Cu5In (P-62m); r2SCAN+SOC; density of states within about 0.4 eV of the Fermi level: 0.271 states/eV per atom
VWSn intermetallic (I4/mmm, #139), Ti substitutional on vanadium, 1 of 10 replaced; DFT-r2SCAN; density of states within about 0.4 eV of the Fermi level: 0.755 states/eV per atom
Ti3Sn (Pm-3n), neutral Ti-on-Sn antisite, 32-atom cell; DFT-r2SCAN; density of states within about 0.4 eV of the Fermi level: 1.369 states/eV per atom
AlIn5N2As4 (P3m1, #156); HSE12s; density of states within about 0.4 eV of the Fermi level: 0.061 states/eV per atom
LaGa3 intermetallic (P6_3/mmc, #194), Si substitutional on Ga, 1 of 18 replaced; HSE12s; density of states within about 0.4 eV of the Fermi level: 0.231 states/eV per atom
BaNiSi (barium nickel silicide) (Cmce, #64); BEEF-vdW; density of states within about 0.4 eV of the Fermi level: 0.681 states/eV per atom
BaTiPt intermetallic (P4/nmm, #129); MS0; density of states within about 0.4 eV of the Fermi level: 1.092 states/eV per atom
Mg2YCu2Ge2 (magnesium yttrium copper germanide) (R-3m, #166), Sn substitutional on Ge, 1 of 8 replaced; DFT-HSE06; density of states within about 0.4 eV of the Fermi level: 0.180 states/eV per atom
CaMg4NbO6 (calcium magnesium niobium oxide) (C2/m, #12); WC; density of states within about 0.4 eV of the Fermi level: 0.438 states/eV per atom
purple plague (Al2Au), Hf substitutional on Au, 25% Hf-doped; AM05 (remark: doubtful: the k-mesh, or the interpolation on it, may be too coarse); density of states within about 0.4 eV of the Fermi level: 0.400 states/eV per atom
BaPdN (barium palladium nitride) (P4_2/mmc, #131), O substitutional on N, 1 of 8 replaced; DFT-r2SCAN; density of states within about 0.4 eV of the Fermi level: 0.468 states/eV per atom
Hf2Zn (I4/mmm), Ti substituting for Hf, 1 in 18; DFT-HSE06; density of states within about 0.4 eV of the Fermi level: 0.508 states/eV per atom
Mg2Au3Ag2Hg2 intermetallic (Cm, #8); WC; density of states within about 0.4 eV of the Fermi level: 0.255 states/eV per atom
Mg6Bi2N (Fm-3m), neutral Mg-on-Bi antisite, 36-atom cell; DFT-PBEsol; density of states within about 0.4 eV of the Fermi level: 0.226 states/eV per atom
Zr3TiVGe3 (zirconium titanium vanadium germanide) (P-31m, #162), As substitutional on Ge, 1 of 12 replaced; DFT-PBEsol; density of states within about 0.4 eV of the Fermi level: 0.623 states/eV per atom
Sr2Ni3 intermetallic (Cmce, #64); DFT-r2SCAN; density of states within about 0.4 eV of the Fermi level: 0.774 states/eV per atom